DFT results

| compound | symmetry | functional | remark | result |
|---|---|---|---|---|
| CaNaSb | P4/nmm | r2SCAN | - | magnetization M 0.00 Bohr magnetons per atom |
| Sc3TiMnP5 | P3m1 | r2SCAN+rVV10 | the magnetic order is undecided | largest local moment 3.46 μB; saturation magnetization 0.00 T; modulus of the electron spin polarization P(EF) 0.00 %; energy of the lowest non-ferromagnetic order relative to the ferromagnetic state -4 meV per magnetic atom |
| Zn2Al2O5 | Pmc21 | r2SCAN | - | magnetization M 0.00 Bohr magnetons per atom |
| Pt9Si | Pmma | r2SCAN | - | ρ 19.31 g/cm³; decomposition energy (negative if stable) 2 meV atom⁻¹; cohesive energy 5.82 eV atom⁻¹; electronic density of states at the Fermi level N(EF) 1.25 per eV per atom |